Computed values

With RPBE//r²SCAN+rVV10, we obtain for a neutral Bi atom on Si's site in H-covered Si(111) (1.15 nm² cell) (remark: r2SCAN+rVV10 missed its lab check) a segregation energy from the eighth atomic layer to the top atomic layer (negative if favourable) of 0.49 eV, a segregation energy from the eighth atomic layer to the second atomic layer (negative if favourable) of 0.10 eV, a segregation energy from the eighth atomic layer to the third atomic layer (negative if favourable) of -0.02 eV, a segregation energy from the eighth atomic layer to the fourth atomic layer (negative if favourable) of 0.00 eV and a segregation energy from the eighth atomic layer to the top atomic layer, with that site's H gone to the gas as ½ H2 (negative if favourable) of -1.56 eV.